r2SCAN gives a N(O)-Sc(Hf) pair in HfZrO4 (#7) (orthorhombic (polar), (001) planes occupied alternately by Hf and Zr, defect charge +3, O site with CN = 3, C1 local symmetry) a ⟨d(N–O)⟩ over 2 O neighbors of the defect N of 1.360 Å and a net μ_spin of 1 Bohr magnetons.
PBEsol at r2SCAN's lattice predicts that N on O's site next to Y on Zr's site in monoclinic ZrO2 (P21/c) (charge +4, at a 3-fold site of O, C1 symmetry) (remark: the structure may be metastable in r2SCAN) has a ⟨d(N–O)⟩ over 2 O neighbors of the defect N of 1.270 Å.
HSE06 at r2SCAN's lattice gives an Al(La)-N(O) pair in A-type La2O3 (defect charge +4, O site with CN = 4, C1 point symmetry) a ⟨d(N–O)⟩ over 2 O neighbors of the defect N of 1.335 Å and a ⟨d(Al–O)⟩ over 3 O neighbors of the defect Al of 1.763 Å.